otherwise H-terminated 4H-SiC(11-20), reaction SiCl2(g) + CH3* → CH2(SiHCl2)* (insertion in a surface bond) at a surface Si atom, with H bound to one C next to the site, in a cell of 1.07 nm²; HSE06-D3(BJ)//r²SCAN+rVV10 (remark: its k-points omit Γ, so the gap may be too wide); calculated HOMO–LUMO gap of the thin slab before reaction (including surface states): 4.53 eV; E<sub>HOMO</sub> − E<sub>vac</sub> of the slab before the reaction step: -5.89 eV; lowest unoccupied eigenvalue of the slab prior to the step (E<sub>vac</sub> = 0): -1.36 eV; calculated energy gap of the thin slab including surface states at the reaction's saddle point: 3.53 eV; calculated HOMO–LUMO gap of the thin slab with adsorbed reaction products (including surface states): 4.55 eV
F-terminated Si(110) (one F per surface Si atom), etch step Cl2(g) → Cl (on a further Si and its neighbour Si) + Cl (on the site's own Si), with the surface's Si-Si parted (the first reaction of Cl2 near the Si-Si chain bond of (*Si)(*SiF)2SiF), A<sub>cell</sub> = 1.25 nm²; HSE06-D3(BJ)//r²SCAN+rVV10 (remark: its k-points omit Γ, so the gap may be too wide); calculated HOMO–LUMO gap of the thin slab before the step, including surface states: 2.43 eV; E<sub>HOMO</sub> − E<sub>vac</sub> of the slab before reaction: -7.36 eV; vacuum-referenced lowest unoccupied eigenvalue of the slab prior to the step: -4.93 eV; calculated E<sub>gap</sub> (thin slab, incl. surface states, TS): 1.60 eV; calculated HOMO–LUMO gap of the thin slab with the reaction products adsorbed, including surface states: 2.24 eV
AlN(10-10), with one NH2 on each top Al and one H on each top N, reaction N-AlMeCl* + H → N-AlCl* + CH4 (ligand's removal by a hydrogen atom; following N-H* + AlMe2Cl → N-AlMeCl* + CH4; the grafted Al is bonded to one N and one NH2 of the surface), 0.93 nm² cell; HSE06-D3(BJ)//r²SCAN+rVV10; calculated HOMO–LUMO gap of the thin slab before reaction (including surface states): 4.93 eV; E<sub>HOMO</sub> − E<sub>vac</sub> of the slab before the reaction step: -6.43 eV; lowest unoccupied eigenvalue of the slab prior to the step (E<sub>vac</sub> = 0): -1.50 eV; calculated energy gap of the thin slab including surface states at the reaction's saddle point: 1.57 eV; calculated energy gap of the reacted thin slab including surface states once any gaseous product has left: 2.06 eV; highest occupied level of the slab relative to the vacuum level after the reaction and removal of any gaseous product: -4.10 eV
adsorbate-free GaN(10-10), etch step F2(g) → 2 F (each on 1 Ga) (F2 breaking its F-F bond), A<sub>cell</sub> = 0.99 nm²; r²SCAN+rVV10; calculated HOMO–LUMO gap of the thin slab before the step, including surface states: 1.92 eV; calculated HOMO–LUMO gap of the thin slab with the reaction products adsorbed, including surface states: 0.84 eV
hydroxylated monoclinic ZrO2(-111), with 4.5 bridging OH per nm², reaction O-H* + HfCp(NMe2)3 → O-Hf(C5H5)(NMe2)2* + HNMe2 (first ligand exchange), 1.33 nm² cell; HSE06-D3(BJ)//r²SCAN+rVV10; calculated HOMO–LUMO gap of the thin slab before reaction (including surface states): 5.54 eV; E<sub>HOMO</sub> − E<sub>vac</sub> of the slab before the reaction step: -7.23 eV; lowest unoccupied eigenvalue of the slab prior to the step (E<sub>vac</sub> = 0): -1.69 eV; calculated energy gap of the thin slab including surface states at the reaction's saddle point: 3.84 eV; calculated energy gap of the reacted thin slab including surface states once any gaseous product has left: 3.48 eV; highest occupied level of the slab relative to the vacuum level after the reaction and removal of any gaseous product: -5.20 eV
otherwise hydrogen-terminated Si(001)-2×1 surface, reaction F* + H* → HF(g) (recombinative desorption) at facing atoms of two dimer rows (Si-F and Ge-H), A<sub>cell</sub> = 2.36 nm²; HSE06-D3(BJ)//r²SCAN+rVV10 (remark: a state with two lone dangling bonds may have a lower, spin-polarized form; its k-points omit Γ, so the gap may be too wide); calculated energy gap of the reacted thin slab including surface states once any gaseous product has left: 1.39 eV; highest occupied level of the slab relative to the vacuum level after the reaction and removal of any gaseous product: -5.30 eV; post-reaction slab LUMO (vs. vacuum, any volatile product removed): -3.91 eV